Simulation summary

Task: estimate the HSE06+D3(BJ) result for Al2NP (space group #160).
Answer: computed largest gap near E_F 0.264 eV and computed energy of the lowest unoccupied state relative to the highest occupied state 0.264 eV

Q: What does MS0 give for BaSr2AlO4F (space group I4/mcm)?
A: The computed largest gap near E_F is 5.215 eV and the computed energy of the lowest unoccupied state relative to the highest occupied state is 5.215 eV.

Task: estimate the HSE06 result for Se substituting for O in LiNbO3-type ZnGeO3 (space group R3c) (1 in 24).
Answer: computed largest gap near E_F 2.269 eV and computed energy of the lowest unoccupied state relative to the highest occupied state 2.269 eV

Q: What does mTASK give for W4STe7 (space group #8)?
A: The computed largest gap near E_F is 0.874 eV and the computed energy of the lowest unoccupied state relative to the highest occupied state is 0.874 eV.